First-principles data

Compound & System & Theory & Remark & Arrhenius parameter Ea for the rate constant from the adsorbed state at 250 °C [eV] & Decadic logarithm of the rate coefficient in s⁻¹ for reaction out of the adsorbed state at 250 °C & log10 of the back-reaction rate constant in s⁻¹ at 250 °C & log10 of the forward turnover frequency in s⁻¹ at 250 °C, neglecting the reverse reaction \\
\hline
amorphous SiO2 with a methylated surface, used as a model of SiOCH, having 2.8 Si-CH3 and 1.4 OH per square nanometer & reaction O-H* + Ru(PhEt)(Et-chd) → O-Ru(PhEt)(Et-chd·H)* (Ru(PhEt)(Et-chd) = (1-ethyl-1,4-cyclohexadiene)(ethylbenzene)ruthenium) at a full inhibitor layer of butylphosphonic acid (bound by BuPO3H2 + OH* → PC4H10O3* + H2O; 0.7 per nm²), A = 1.45 nm², P = 10 Pa & transition-state theory on rev-vdW-DF2//r²SCAN+rVV10 & not checked against measurements; one patch of a glass that a learned potential made; the slab may have a lower form; with estimated vibrations & 1.84 & -5.1 & 5.9 & -13.0 \\